Calculated properties

compound & space group & case & method & energy relative to the unstrained cell [meV/atom] & mean in-plane stress, positive in tension [GPa] \\
\hline
MgZn$_3$Se$_2$Te$_2$ & P3m1, trigonal & (0001)-plane biaxial strain: -1.2% & SevenNet-0 (machine-learned potential) & 2.074 & -0.988 \\